{"compound": "Sr2CdI6", "space_group": "P-31m", "system": "at 1.5 GPa", "method": "rVV10", "remark": "without LO-TO splitting", "highest-frequency Γ mode without LO–TO splitting [cm-1]": 149}